Simulation summary

According to mBJ, PbSb2O6-type CaSb2O6 (P-31m) (-3% biaxial strain in the (0001) plane) (remark: doubtful) has a hole eff. mass (directional harmonic avg.) of 5.162 mₑ.

At the r2SCAN+rVV10 level, ScCuIn (F-43m) shows a formation energy of -0.33 eV/atom.